Calculated properties

We ran RPBE ΔSCF on r2SCAN+rVV10 geometries on a surface Cu atom (bonded to 8 Cu, and to F of the adsorbate; 0.1 Å above the adsorbate-free surface's top heavy atom; one of 4 alike) beside reacted F2 (split into 2 × F (on Cu)) on pristine copper (100) substrate (coverage 0.99 per nm²) (remark: its lab check passed, but had no case like this; other products may be lower) and found that its Cu 2p3/2 binding energy (referenced to the Fermi level, calibrated to one measured line) is 932.17 eV and its Cu 2p3/2 relative binding energy (substrate line set to zero) is -0.64 eV.